Formula & Space group & Case & Method & Remark & Distance between Mg and its nearest neighbor As in the 0 charge state [Å] \\
\hline
ordered AlSb0.125As0.875 & #216 & magnesium in an interstitial position, atomically ordered alloy & r²SCAN & the guest may have taken a host atom's site & 2.46 \\